DFT results

1. ligand-exchange intermediate for ReF6(g) + TiCl4(g) → ReClF5(g) + TiCl3F(g), doublet, old and new bonds simultaneously present: PW6B95-D3(BJ)//ωB97X-D3(BJ) (remark: not checked against measurements; strong spin-orbit coupling is left out) enthalpy at 298 K relative to the separated reactants 37.0 kJ/mol
2. the product complex of the gas-phase ligand exchange Ir(hfac)(CO)2 + Al(CH3)3 → Ir(CH3)(CO)2 + Al(hfac)(CH3)2, singlet; hfac: hexafluoroacetylacetonate: PBE0-D3(BJ)//ωB97X-D3(BJ) (remark: not checked against measurements) enthalpy at 298 K relative to the separated reactants -189.7 kJ/mol
3. the reactant complex of the gas-phase protolysis AlCl3 + CH3SH → Al(CH3S)Cl2 + HCl, singlet: r2SCAN-D4//ωB97X-D3(BJ) (remark: not checked against measurements) enthalpy at 298 K relative to the separated reactants -102.7 kJ/mol
4. the reactant complex of the gas-phase ligand exchange TiH(N(CH3)2)2Cl + SiH4 → TiH2(N(CH3)2)2 + SiH3Cl, singlet: PBE0-D3(BJ)//ωB97X-D3(BJ) (remark: not checked against measurements) enthalpy at 298 K relative to the separated reactants -6.9 kJ/mol
5. the product complex of the gas-phase abstraction YCl3 + SiCl3 → YCl2 + SiCl4, doublet: ωB97M-V//ωB97X-D3(BJ) (remark: not checked against measurements) enthalpy at 298 K relative to the separated reactants -71.2 kJ/mol
6. Zn(CH2)(CH3)···NH3 product complex formed by gas-phase abstraction from Zn(CH3)2 by NH2, spin multiplicity 2: PBE0-D3(BJ)//ωB97X-D3(BJ) (remark: not checked against measurements) enthalpy at 298 K relative to the separated reactants -61.3 kJ/mol
7. reactant complex of the gas-phase protolysis WH2Cp2 + HBr → WH2CpBr + CpH, singlet spin state: PBE0-D3(BJ)//ωB97X-D3(BJ) (remark: not checked against measurements) enthalpy at 298 K relative to the separated reactants -41.2 kJ/mol
8. the reactant complex of the gas-phase protolysis MoH2Cp2 + CH3CH(CH3)OH → MoH(CH3CH(CH3)O)Cp2 + H2, singlet: ωB97M-V//ωB97X-D3(BJ) (remark: not checked against measurements) enthalpy at 298 K relative to the separated reactants -31.9 kJ/mol
9. the product complex of the gas-phase ligand exchange MoF5 + BCl3 → MoClF4 + BCl2F, doublet: PW6B95-D3(BJ)//ωB97X-D3(BJ) (remark: not checked against measurements) enthalpy at 298 K relative to the separated reactants -73.9 kJ/mol
10. reactant complex of the gas-phase oxidative addition MoHCp(CO)2 + CH3CH2I → MoH(C2H5)CpI(CO)2, singlet spin state: ωB97M-V//ωB97X-D3(BJ) (remark: not checked against measurements) enthalpy at 298 K relative to the separated reactants -102.5 kJ/mol
11. product complex of the gas-phase ligand exchange ScCp3 + AlCl3 → ScCp2Cl + AlCpCl2, singlet spin state: ωB97M-V//ωB97X-D3(BJ) (remark: not checked against measurements) enthalpy at 298 K relative to the separated reactants -175.6 kJ/mol
12. reactant complex of the gas-phase ligand exchange Mo(CH2CHCH2)Cp(CO)2 + AlH(CH3)2 → MoHCp(CO)2 + Al(CH2CHCH2)(CH3)2, singlet spin state: PW6B95-D3(BJ)//ωB97X-D3(BJ) (remark: not checked against measurements) enthalpy at 298 K relative to the separated reactants -50.4 kJ/mol
13. reactant-side complex (gas-phase protolysis, RhF6 + CH3OH → Rh(CH3O)F5 + HF), spin multiplicity 4: r2SCAN-D4//ωB97X-D3(BJ) (remark: not checked against measurements) enthalpy at 298 K relative to the separated reactants -68.7 kJ/mol
14. the product complex of the gas-phase ligand exchange SnCl2 + Al(C2H5)3 → Sn(C2H5)Cl + Al(C2H5)2Cl, singlet: PBE0-D3(BJ)//ωB97X-D3(BJ) (remark: not checked against measurements) enthalpy at 298 K relative to the separated reactants -151.3 kJ/mol
15. product complex of the gas-phase reaction MoO2(acac)2 + SiH(NH2)3 → MoH(O)2(acac) + Si(NH2)3(OC(CH3)(CHC(O)(CH3))), singlet; second reactant: a molecular model of a hydride on nitride; surface modeled: silicon nitride; acac: acetylacetonate: PW6B95-D3(BJ)//ωB97X-D3(BJ) (remark: not checked against measurements) enthalpy at 298 K relative to the separated reactants -39.4 kJ/mol
16. intermediate of the gas-phase ligand exchange Ni(acac)2 + SiCl4 → Ni(acac)Cl + SiCl3OC(CH3)(CHC(CH3)(O)), triplet, with both the old and the new bonds; acac: acetylacetonate: PW6B95-D3(BJ)//ωB97X-D3(BJ) (remark: not checked against measurements; a ground state's spin is unsure) enthalpy at 298 K relative to the separated reactants -40.0 kJ/mol
17. intermediate of the gas-phase ligand exchange MgCp2 + Al(CH3)3 → Mg(CH3)Cp + Al(CH3)2Cp, on the singlet surface, new bonds made with the old ones still present: PW6B95-D3(BJ)//ωB97X-D3(BJ) (remark: not checked against measurements) enthalpy at 298 K relative to the separated reactants -44.0 kJ/mol
18. reactant-side complex (gas-phase protolysis, SiCl(OH)3 + H2O → Si(OH)4 + HCl), singlet spin state: PW6B95-D3(BJ)//ωB97X-D3(BJ) (remark: not checked against measurements) enthalpy at 298 K relative to the separated reactants -26.1 kJ/mol
19. reactant-side complex (gas-phase protolysis, NiClF + HF → NiF2 + HCl), in the S = 1 spin state: PW6B95-D3(BJ)//ωB97X-D3(BJ) (remark: not checked against measurements) enthalpy at 298 K relative to the separated reactants -52.5 kJ/mol
20. the reactant complex of the gas-phase protolysis W(OH)Cl5 + H2O → W(OH)2Cl4 + HCl, singlet: PW6B95-D3(BJ)//ωB97X-D3(BJ) (remark: not checked against measurements) enthalpy at 298 K relative to the separated reactants -48.5 kJ/mol
21. product complex of the gas-phase abstraction Cu(iPr-amd) + NH2 → Cu(CH3CH(CH3)NC(CH3)NC(CH3)CH3) + NH3, doublet; iPr-amd: N,N'-diisopropylacetamidinate: r2SCAN-D4//ωB97X-D3(BJ) (remark: not checked against measurements) enthalpy at 298 K relative to the separated reactants -247.2 kJ/mol
22. the product complex of the gas-phase protolysis ScCp2Cl + HBr → ScCp2Br + HCl, singlet: ωB97M-V//ωB97X-D3(BJ) (remark: not checked against measurements) enthalpy at 298 K relative to the separated reactants -44.9 kJ/mol
23. reactant complex (RC) for the abstraction MoO2Br2(g) + GeH3(g) → MoO2Br(g) + GeH3Br(g), spin multiplicity 2: r2SCAN-D4//ωB97X-D3(BJ) (remark: not checked against measurements) enthalpy at 298 K relative to the separated reactants -9.6 kJ/mol
24. pre-reaction complex of the gas-phase ligand exchange Ti(C2H5)Cl3 + Zn(C2H5)2 → Ti(C2H5)2Cl2 + Zn(C2H5)Cl, singlet spin state: ωB97M-V//ωB97X-D3(BJ) (remark: not checked against measurements) enthalpy at 298 K relative to the separated reactants -3.4 kJ/mol